* Al–P bond cleavage in Al(OH)₂(H₂O)-PH₂ (a cluster model of AlP) by HBr in aqueous solution, 3 further explicit waters, etchant at 1 mol/L, its parts already together, a path on which the metal first binds the new group: PBE0-D3(BJ)/SMD//B3LYP-D4 (remark: this method missed its lab check; includes the metal's uptake of water; the metal may hold too few waters) ΔG of the reactant complex vs. separated reactants (25 °C) -27.5 kJ/mol, relative Gibbs free energy of transition state 1 (H transfer, 25 °C, separated reactants = 0) 3.9 kJ/mol, ΔG_INT1 vs. separate reactants (bond unbroken, no new ligand other than H2O on the metal, 25 °C) -65.9 kJ/mol, G_rel(TS2) at 25 °C (Al–Br bond making, isolated reactants = 0) -30.6 kJ/mol, relative free energy of the bond-intact second intermediate bearing a new non-aqua ligand on the metal (25 °C, sum of isolated reactants set to zero) -51.3 kJ/mol, relative free energy of the product complex (PC) at 25 °C, with the sum of the isolated reactants set to zero -81.7 kJ/mol
* Sn at the coincidence boundary between Ru (0001) and 3C-SiC (111) terminated by Si, one solute atom per 0.76 nm², matched at 4:3 surface cells, rotated by 30°, SiC strained by 1.4% and 1.4%: r²SCAN (remark: not checked against measurements; an idealized interface, with no sites tried inside the SiC) segregation energy at the preferred site with respect to the substitutional position in bulk Ru (negative = exothermic) -0.81 eV
* rearranged form of fluorinated β-Ga2O3(010), with terminal F and bridging F, recoil ejection of F from the surface, kick along the outward normal to the F atom, which has 2 F-Ga bonds to the surface and lies 0.31 Å below the highest atom, 1.37 nm² cell at 0 K: r²SCAN mean length of its F-Ga bonds to the surface before the kick 1.90 Å, initial Bader charge of the F recoil atom -0.73 e, average QTAIM charge of the Ga atoms directly bonded to it before the impulse 2.05 e
* hydroxylated monoclinic ZrO2(-111), with 4.5 bridging OH per nm², N atom (bonded to H and 2 C) of intact adsorbed imidazole, coverage 0.75 per nm²: r2SCAN ΔSCF on r2SCAN+rVV10 geometries (remark: its lab check passed, but had no case like this) binding energy Eb of the nitrogen 1s level with respect to the vacuum level of the surface without adsorbates (calibrated to one measured line) 406.57 eV
* alpha-quartz silica [P3₂21], vacancy-S pair (V_O–S_O), charge -1, spin 1/2, about C1 symmetry, nucleus: S with 2 Si at 2.07 to 2.15 Å, part of the defect, 2.15 Å from the atom with the most spin: DD-PBE0 on HSE06 geometries (remark: a lower, rearranged state exists) CQ(³³S) -21.3 MHz, N↑ − N↓ in the atom's Voronoi cell 0.027 electrons
* As dangling bond (backed by one Al, one Ga and one In) with S in place of the As near the interface of Al2O3 on As-terminated In0.5Ga0.5As(001), 1.1 Å into the In0.5Ga0.5As from interface 1, the upper As-terminated (001) face of In0.5Ga0.5As against Al2O3: r²SCAN (remark: one site in one model; not checked against measurements) passivation reaction energy (negative if exothermic) exchanging atoms with orthorhombic S8 and grey As (Fermi level at mid-gap of In0.5Ga0.5As) -1.35 eV
* H-terminated Ge(111) (one H per surface Ge atom), etch step (*Ge)SiF3 + H2O(g) → *GeH + SiF3(OH)(g) (H2O breaking the last Si-Ge back bond), 1.25 nm² cell: r2SCAN+rVV10 zero-point vibrational energy (ZPVE) correction to the barrier height from the adsorbed state -0.10 eV, ZPE(TS) − ZPE(separated reactants) -0.04 eV, vibrational zero-point correction to ΔE_ads of the unreacted molecule 0.06 eV, zero-point energy correction to the reaction energy from separated reactants to separated products -0.02 eV
* surface dissociation step CN(ad) → C(ad) + N(ad) on CoSi₂(110), Co/Si termination: harmonic transition-state theory on r2SCAN+rVV10//rev-vdW-DF2 (remark: the same calculation in rev-vdW-DF2 missed its lab check on barriers) 200 °C forward rate constant, log10(k/s⁻¹) -3.9, 300 °C forward rate constant, log10(k/s⁻¹) -1.0, 400 °C forward rate constant, log10(k/s⁻¹) 1.0, common logarithm of the rate constant of the back reaction in s⁻¹ per site, at 300 °C and unit coverages 1.5
* reaction of adsorbed CoH(PF₃)₄ with adsorbed hydrogen to form adsorbed Co(PF₃)₄ and adsorbed H₂ on Co/Si-terminated CoSi(100) carrying 10.2 preadsorbed H atoms per nm², 1.56 nm² cell: harmonic transition-state theory on optB88-vdW//rev-vdW-DF2 (remark: the same calculation in rev-vdW-DF2 missed its lab check on clean surfaces' barriers; may be too fast, as any rise to the separated fragments isn't counted) log10 of the forward reaction rate per site in s⁻¹ at unit coverages and 200 °C 7.3, log10 of the forward reaction rate per site in s⁻¹ at unit coverages and 300 °C 8.2, log10 of the forward reaction rate per site in s⁻¹ at unit coverages and 400 °C 8.9
* orthorhombic hafnium oxide [Pca2₁], Ti-F pair (Ti_Hf–F_O), charge -1, spin 1, on the O site with 3 Hf at a mean 2.10 Å, about C1 symmetry, nucleus: O with 3 Hf at 2.09 to 2.18 Å and 1 Ti at 2.23 Å, 2.23 Å from the atom with the most spin: HSE (remark: the electron may be partly the host's own) oxygen-17 hyperfine interaction tensor eigenvalue closest to zero -0.60 MHz, intermediate-magnitude principal value of the ¹⁷O hyperfine tensor 1.09 MHz, ¹⁷O principal hyperfine coupling constant (largest in magnitude) 2.81 MHz, core-polarisation term of the isotropic ¹⁷O HFCC 0.55 MHz
* anatase TiO₂(001) hydroxylated to 4.7 terminal OH groups/nm², C atom (in C9H24N3Ti; bonded to 3 H and C; one of 3 alike) of the adsorbed product of the step O-H* + Ti(NEtMe)4 → O-Ti(NEtMe)3* + HNEtMe, coverage 0.78 per nm²: PBEsol ΔSCF on r2SCAN+rVV10 geometries (remark: its lab check passed, but had no case like this; the real surface's full reconstruction is left out; the product may have lower forms) binding energy Eb of the carbon 1s level with respect to the vacuum level of the surface without adsorbates (calibrated to one measured line) 289.81 eV
* amorphous In-Zn oxide (In:Zn = 5:1), In atom (neighbours O at 2.05, 2.08, 2.15, 2.43 and 2.45 Å; H at 1.90 Å; nearest metal In at 3.13 Å; 1.9 Å from the defect) at an O vacancy holding one H (charge +1; as H on metal; the missing O was bonded to 4 In; nearest metals In at 2.0 Å, In at 2.3 Å, In at 2.5 Å, In at 2.9 Å and Zn at 3.4 Å): HSE06 ΔSCF on r2SCAN geometries (remark: not checked against measurements; a learned potential made the glass; without the cell's charged background, about 0.2 eV higher per unit of positive charge) ΔBE(In 3d) relative to the In mean in the defect-free film -0.10 eV
* In-Ga-Zn oxide (amorphous, 1:3:6 metal atomic ratio), nearest metal to an H on metal at an O vacancy holding one H (charge -1; with two electrons trapped on metals): LAK on r2SCAN geometries (remark: such values missed their lab check; a learned potential made the glass; most sites may ionize in a larger cell; most sites are probably less stable than at charge +1) mean abs(C_Q) of ⁷¹Ga for 11 sites with Ga as that atom 21.0 MHz, absolute ⁷¹Ga C_Q (lowest of 11 sites where that metal is Ga) 10.7 MHz, maximum absolute ⁷¹Ga quadrupolar coupling constant C_Q among 11 sites where that atom is Ga 29.2 MHz, standard deviation (1σ) of the magnitude of the ⁷¹Ga quadrupolar coupling constant C_Q over 11 sites where that atom is Ga 6.3 MHz
* gaseous Si(NMe2)3(NEtMe), name: tris(dimethylamino)(ethylmethylamino)silane: G0W0@ωB97X-D3(BJ)//ωB97X-D3(BJ) binding energy of occupied level 13, counted from the highest, with levels of like energy grouped 15.4 eV, binding energy of occupied level 14, counted from the highest, with levels of like energy grouped 16.2 eV, binding energy of occupied level 15, counted from the highest, with levels of like energy grouped 17.2 eV, binding energy of occupied level 16, counted from the highest, with levels of like energy grouped 19.4 eV, binding energy of occupied level 17, counted from the highest, with levels of like energy grouped 20.0 eV
* amorphous InGaZnO₄ with 6.9 OH/nm², band of the rock of CH2 bonded to C and N (mixed with the rock of CH3 bonded to C; the lower in wavenumber of 2 such; 2 modes per cell) at the reacting site before the step O-H* + O-SiH2(NEt2)* → (O)2SiH2* + HNEt2 (earlier: SiH2(NEt2)2 binds at O-H and loses NEt2 as HNEt2), 1.2 nm² cell: r2SCAN+rVV10 (remark: such values missed their lab check in r2SCAN+rVV10; one small patch, and a learned potential made the glass) harmonic freq. (intensity-weighted avg.) 801 cm-1, harmonic frequency with H replaced by D 595 cm-1
* diamond(111), with one H on each top C atom, after replacing 13.7 H per nm² by F, reaction H(surface) + 1/2 F2(g) → F(surface) + 1/2 H2(g), 0.88 nm² cell: RPBE//r2SCAN+rVV10 (remark: r2SCAN+rVV10 missed its lab check on metals) mean differential reaction energy over the range from zero to this coverage -1.46 eV
* normal near-interface Hf-O bond in the o-Hf₀.₅Zr₀.₅O₂(100) on a-SiO₂ system, 0.2 Å into the orthorhombic Hf0.5Zr0.5O2 from interface 1, total charge 0, reaction: among the atoms of Hf-O + HF, a step that breaks Zr-O, Hf-O, Hf-O, Hf-O, Si-O and F-H and forms Zr-O, Hf-O, Hf-O, Si-F and O-H: HSE06 + transition-state theory with a kT/h prefactor (remark: one path at one site in one model; a more direct path may be much lower; an end point may not be fully relaxed; not checked against measurements) order of magnitude, log10(k/s⁻¹), of the forward rate with zero-point vibrational energy correction at 125 °C -5.2, order of magnitude, log10(k/s⁻¹), of the forward rate with zero-point vibrational energy correction at 400 °C 2.5
* amorphous indium gallium oxide with an atomic In:Ga ratio of 1:5, Ga atom (bonded to 4 O; 3.81 Å from the defect) at interstitial H (charge -1; as a hydroxyl; nearest metals Ga at 2.2 Å, Ga at 2.3 Å, Ga at 2.3 Å, Ga at 2.6 Å and Ga at 2.7 Å): r²SCAN (remark: such values missed their lab check; a learned potential made the glass; metals trap two of the electrons, and in HSE06 such forms are almost never as stable as charge +1; includes a lasting rearrangement of the glass) ⁷¹Ga quadrupolar coupling constant C_Q 13.5 MHz, asymmetry ηQ of the quadrupole coupling tensor 0.73
* cubic SrTiO₃ (Pm-3m) containing 2.1×10²¹ cm⁻³ substitutional Sb on Ti sites (12.5% site fraction), periodic array of neutral dopants, at the undoped r2SCAN lattice, no spin-orbit coupling: HSE06 on r2SCAN geometries (remark: not checked against measurements; forms that distort the whole host were lower) doping shift ΔEv of the lowest-energy component of the split VB edge -0.375 eV, spectral weight carried by the lowest component of the split valence band maximum 31 %, change in energy with doping of the next-to-lowest level arising from valence band edge splitting -0.144 eV, SW of the 2nd-lowest VBM sublevel 69 %
* gas-phase ion-pair formation e⁻ + NbCl5(NMe3) → NbCl5⁻ + NMe3⁺ + e⁻: r2SCAN-D4//ωB97X-D3(BJ) (remark: not checked against measurements) thermodynamic threshold (T = 0 K) 5.37 eV
* pristine (100) face of MgO, ordered monolayer of the amine C10H6F17N (R-NH2 → RNH2*, R = 1H,1H,2H,2H-perfluorodecyl), 2.84 molecules per nm², 1 per cell: r2SCAN+rVV10 on rev-vdW-DF2 geometries (remark: not checked against measurements) monolayer formation energy per molecule from the uncoated substrate and the vapor (negative values favorable) -1.64 eV
* cubic tantalum [Im-3m], randomly distributed Sn_Ta substitutional defects, 12.0 per 100 lattice sites: r2SCAN on PBEsol geometries approx. Ta share of PDOS(EF) 97 %, approx. Sn share of PDOS(EF) 3 %
* Bi-doped InSb (F-43m, 2.3×10²⁰ cm⁻³, 1.56% of Sb sites substituted), periodic array of neutral dopants, at the undoped r2SCAN+rVV10 lattice, no spin-orbit coupling: LAK on r2SCAN geometries (remark: the same calculation in HSE06 missed its lab check) calculated ΔEg on doping (host-like band edges) -0.025 eV
* orthorhombic rhodium silicide [Pnma], antimony impurity atoms dissolved, rich limits set by the pure elements or spontaneous vacancies, ignoring other compounds: PBEsol on r2SCAN geometries (remark: the same calculation in r2SCAN missed its lab check) Q (V_Si mechanism, equilibrium, Rh-rich, from the most stable site) 2.61 eV, equilibrium activation energy Q for diffusion via Si vacancies in the Si-rich limit, measured from its lowest-energy site 4.38 eV
* amorphous In-Zn oxide (In:Zn = 1:2), In atom (bonded to 6 O; 2.62 Å from the defect) at an O vacancy holding two H (charge +2; as one H on metal and a hydroxyl; the missing O was bonded to 1 In and 3 Zn; nearest metals Zn at 1.7 Å, In at 1.9 Å, Zn at 2.2 Å, Zn at 2.7 Å and In at 3.3 Å): HSE06 on r2SCAN geometries (remark: such values missed their lab check, which had only other elements; a learned potential made the glass) nuclear quadrupole interaction constant C_Q(¹¹⁵In) -120 MHz
* step in which adsorbed Ru(CH₃)F₄ and adsorbed H react to give adsorbed RuF₄ and adsorbed CH₄ on Al/Ru-terminated RuAl(110): r2SCAN+rVV10//rev-vdW-DF2 (remark: this method puts whole depositions too far uphill; the energy of spin polarization is rev-vdW-DF2's; the slab's lower magnetic state isn't used) reaction energy with each species adsorbed separately -0.09 eV
* corundum (alumina), vacancy-La pair (V_O–La_Al), charge -1, spin 1/2, about C1 symmetry, nucleus: Al with 5 O at 1.85 to 2.08 Å, 2.85 Å from the atom with the most spin: DD-PBE0 on HSE06 geometries (remark: the isotropic part lacks core polarization) ²⁷Al isotropic hyperfine coupling constant 233 MHz, b(²⁷Al) = (A∥ − A_iso)/2 9.52 MHz
* near-interface C dangling bond (C_3 back-bonds) at SiO₂/diamond(111), 0.9 Å into the diamond from interface 2: TASK (remark: one site in one model; the same calculation in HSE06 failed its lab check on Si and SiC) disproportionation energy U_eff for 2 D^q → D^(q+1) + D^(q−1), q = 0 2.95 eV
* adsorbate-free Al(111), surface Al atom (bonded to 9 Al, and to Cl of the adsorbate; 0.1 Å above the adsorbate-free surface's top heavy atom) beside reacted Si2Cl6 (split into Cl5Si2 (on Al) and Cl (on Al)), coverage 0.91 per nm²: PBEsol ΔSCF on r2SCAN+rVV10 geometries (remark: its lab check passed, but had no case like this; other products may be lower) Al 2p3/2 BE (vs. EF, one-point calibration to experiment) 72.99 eV, ΔEB(Al 2p3/2) relative to the substrate line 0.35 eV
* luzonite Ga₀.₇₅Al₀.₂₅As [P-43m], substitutional Cd impurity at the Ga site (Cd_Ga), an ordered alloy: r²SCAN distance between Cd and its nearest neighbor As in the -1 charge state 2.59 Å, Cd dopant offset from the lattice site at q = -1 0.00 Å
* amorphous gallium zinc oxide with an atomic Ga:Zn ratio of 1:2, O atom (bonded to 1 Ga and 2 Zn; 3.19 Å from the defect) at an O vacancy holding two H (charge +2; as one H on metal and a hydroxyl; the missing O was bonded to 1 Ga and 3 Zn; nearest metals Ga at 1.7 Å, Zn at 2.1 Å, Zn at 2.3 Å, Zn at 2.9 Å and Ga at 3.4 Å): LAK on r2SCAN geometries (remark: such values missed their lab check; a learned potential made the glass) ¹⁷O QCC (C_Q) 5.91 MHz
* bare Ru(0001), surface Ru atom (bonded to 9 Ru, and to C of the adsorbate; level with the adsorbate-free surface's top heavy atom; one of 2 alike) beside intact adsorbed CoCp2, coverage 0.99 per nm²: r2SCAN on r2SCAN+rVV10 geometries (remark: may be in another magnetic state) Q_Bader of Ru (ground state) 0.04 e, final-state Bader charge of Ru, including the core-hole charge -0.23 e